Simulation summary

According to r2SCAN meta-GGA, Ge9Si [No. 160] (remark: doubtful: it includes the strain energy of another functional's geometry) has a ΔEf of 0.0 eV atom⁻¹.

At the PET-OMat-S+D3(BJ) (machine-learned potential) level, IrSbSe [No. 29] shows a ΔEf of -0.5 eV atom⁻¹.

At the DFT-LDA level, Hg4Se3Te [No. 8] shows a ΔEf of -0.2 eV atom⁻¹.

At the SevenNet-0 (machine-learned potential) level, SnPb2SeTe2 [Imm2] shows a ΔEf of -0.4 eV atom⁻¹.

At the DFT (PBEsol) level, SmCe [No. 123] shows a ΔEf of 0.2 eV atom⁻¹.

At the DFT (PBE) level, LaAgCu [No. 187] shows a ΔEf of -0.2 eV atom⁻¹.

At the PET-OMat-S (machine-learned potential) level, Co4InGa [No. 187] shows a ΔEf of 0.2 eV atom⁻¹.

At the DFT (PBEsol) level, TiO2(B) [No. 12] shows a ΔEf of -3.2 eV atom⁻¹. When TiO2 (rutile, P42/mnm) is measured, the formation enthalpy is -944 kJ/mol, or -3.261 eV/atom (298 K).

According to MACE-MPA-0 (machine-learned potential), KLaBi [I4/mmm] has a ΔEf of -0.6 eV atom⁻¹.

According to DFT-LDA, Mo2S3Te [No. 164] (P3m1 order with 5% unlike pairs) (remark: doubtful: it includes the strain energy of another functional's geometry) has a ΔEf of -0.8 eV atom⁻¹.

According to DFT (PBEsol), Mg10ZnAs [Amm2] has a ΔEf of 0.0 eV atom⁻¹.

At the rev-vdW-DF2 level, Cd3ZnSe4 [P3m1] shows a ΔEf of -0.6 eV atom⁻¹.